According to DFT (r2SCAN), NaMnB2O5 (space group C2/c) has a maximum local magnetic moment of 3.24 μB, a volume magnetization μ0M of 0.00 T and an energetic preference for ferromagnetism over the lowest-lying alternative ordering of -4 meV per magnetic atom.

At the DFT (r2SCAN) level, the La-Fe-Zn compound LaFeZn4 (space group P63/mmc) shows a maximum local magnetic moment of 2.87 μB, a volume magnetization μ0M of 0.00 T, an absolute spin polarisation at the Fermi level of 0.0 % and an energetic preference for ferromagnetism over the lowest-lying alternative ordering of -7 meV per magnetic atom.